First-principles data

| crystal | theory | remark | result |
|---|---|---|---|
| one HF molecule on free-standing monolayer 1H-WS2 with two S vacancies, one in each face and as close as they can be | r²SCAN+rVV10 | r2SCAN+rVV10 missed its lab check on the few such cases measured; one such state, which may not be the lowest | energy relative to the free gas (dissociated and chemisorbed) -0.84 eV |
| NH₃/SiO₂ (single molecule on a pristine free-standing hexagonal bilayer) | RPBE-D3(0) on r²SCAN+rVV10 geometries | r2SCAN+rVV10 missed its lab check on the few such cases measured; partly strain, at r2SCAN+rVV10's lattice constant | energy relative to the free gas (at the transition state for passing through) 1.01 eV; barrier to pass through the sheet from its physisorption well 1.13 eV; barrier from its well within the opening to the highest point of its way through 1.04 eV |
| one Ne atom on free-standing monolayer 1H-WSe2 with two Se vacancies, one in each face and as close as they can be | r²SCAN+rVV10 | r2SCAN+rVV10 missed its lab check on the few such cases measured; bonds of the sheet break open; new bonds form within the sheet | energy relative to the free gas (at the transition state for passing through) 4.75 eV; barrier to pass through the sheet from its physisorption well 4.84 eV |
| one Ar atom on free-standing graphene with a divacancy whose 4 rim atoms are replaced by O | HSE06-D3(BJ) on r²SCAN+rVV10 geometries | r2SCAN+rVV10 missed its lab check on the few such cases measured; partly strain, at r2SCAN+rVV10's lattice constant | energy relative to the free gas (at the transition state for passing through) 5.91 eV; barrier to pass through the sheet from its physisorption well 6.02 eV |
| single NH₃ molecule on a free-standing h-BN monolayer with a pore formed by removing one six-membered ring and passivating each of the 6 edge atoms with one H | HSE06-D3(BJ) on r²SCAN+rVV10 geometries | r2SCAN+rVV10 missed its lab check on the few such cases measured; the molecule pulls one of the sheet's atoms from its place; one such state, which may not be the lowest | energy relative to the free gas (chemisorbed) -0.38 eV |
| one Ne atom on free-standing graphene with a divacancy whose 4 rim atoms are replaced by O | HSE06-D3(BJ) on r²SCAN+rVV10 geometries | r2SCAN+rVV10 missed its lab check on the few such cases measured; partly strain, at r2SCAN+rVV10's lattice constant | energy relative to the free gas (at the transition state for passing through) 2.75 eV; barrier to pass through the sheet from its physisorption well 2.79 eV |
| pristine free-standing hexagonal SiO₂ bilayer with one Kr atom on it | HSE06-D3(BJ) on r²SCAN+rVV10 geometries | r2SCAN+rVV10 missed its lab check on the few such cases measured; partly strain, at r2SCAN+rVV10's lattice constant | energy relative to the free gas (at the transition state for passing through) 1.86 eV; barrier to pass through the sheet from its physisorption well 2.01 eV; barrier from its well within the opening to the highest point of its way through 1.48 eV |
| one Kr atom on free-standing monolayer h-BN with a triangular nine-atom hole (six B and three N) whose 9 rim atoms each carry one H | HSE06-D3(BJ) on r²SCAN+rVV10 geometries | r2SCAN+rVV10 missed its lab check on the few such cases measured; partly strain, at r2SCAN+rVV10's lattice constant | energy relative to the free gas (at the transition state for passing through) 0.186 eV; barrier to pass through the sheet from its physisorption well 0.36 eV |
| isolated Ne atom on unsupported monolayer MoS₂ (1H phase) with one upper-surface S vacancy | HSE06-D3(BJ) on r²SCAN+rVV10 geometries | r2SCAN+rVV10 missed its lab check on the few such cases measured; partly strain, at r2SCAN+rVV10's lattice constant | energy relative to the free gas (at the transition state for passing through) 8.30 eV; barrier to pass through the sheet from its physisorption well on the upper side 8.36 eV |
| one Xe atom on free-standing graphene with a six-atom hole (one ring) whose 6 rim atoms are replaced by O | r²SCAN+rVV10 | r2SCAN+rVV10 missed its lab check on the few such cases measured | energy relative to the free gas (at the transition state for passing through) 1.44 eV; adsorption energy (in its physisorption well, negative if bound) -0.181 eV; barrier to pass through the sheet from its physisorption well 1.62 eV |
| one Cl2 molecule on free-standing graphene with a six-atom hole (one ring) whose 6 rim atoms are replaced by O | HSE06-D3(BJ) on r²SCAN+rVV10 geometries | r2SCAN+rVV10 missed its lab check on the few such cases measured; some fragments have no bond to the sheet; one such state, which may not be the lowest | energy relative to the free gas (dissociated) 0.754 eV |
| one He atom on free-standing graphene with a six-atom hole (one ring) | rev-vdW-DF2 on r²SCAN+rVV10 geometries | r2SCAN+rVV10 missed its lab check on the few such cases measured; partly strain, at r2SCAN+rVV10's lattice constant | energy relative to the free gas (at the transition state for passing through) 0.137 eV; barrier to pass through the sheet from its physisorption well 0.156 eV |
| isolated He atom on unsupported monolayer WS₂ (1H phase) with one upper-surface S vacancy | r²SCAN+rVV10 | r2SCAN+rVV10 missed its lab check on the few such cases measured | energy relative to the free gas (at the transition state for passing through) 5.76 eV; adsorption energy (in its physisorption well on the upper side, negative if bound) -0.022 eV; barrier to pass through the sheet from its physisorption well on the upper side 5.78 eV |
| one Ar atom on free-standing monolayer h-BN with a four-atom hole (one N and its three neighbours) whose 6 rim atoms are replaced by O | HSE06-D3(BJ) on r²SCAN+rVV10 geometries | r2SCAN+rVV10 missed its lab check on the few such cases measured; partly strain, at r2SCAN+rVV10's lattice constant | energy relative to the free gas (at the transition state for passing through) 1.39 eV; barrier to pass through the sheet from its physisorption well 1.50 eV |
| one H2 molecule on free-standing monolayer 1H-MoS2 with one S vacancy in the upper face | r²SCAN+rVV10 | r2SCAN+rVV10 missed its lab check on the few such cases measured; one such state, which may not be the lowest | energy relative to the free gas (dissociated and chemisorbed) -0.262 eV |
| one He atom on free-standing monolayer 1H-MoS2 with two neighbouring S vacancies in the upper face | RPBE-D3(0) on r²SCAN+rVV10 geometries | r2SCAN+rVV10 missed its lab check on the few such cases measured; partly strain, at r2SCAN+rVV10's lattice constant | energy relative to the free gas (at the transition state for passing through) 5.22 eV; barrier to pass through the sheet from its physisorption well on the upper side 5.25 eV |
| one H2O molecule on free-standing pristine monolayer InSe | RPBE-D3(0) on r²SCAN+rVV10 geometries | r2SCAN+rVV10 missed its lab check on the few such cases measured; bonds of the sheet break open; partly strain, at r2SCAN+rVV10's lattice constant | energy relative to the free gas (at the transition state for passing through) 1.91 eV; barrier to pass through the sheet from its physisorption well 2.04 eV |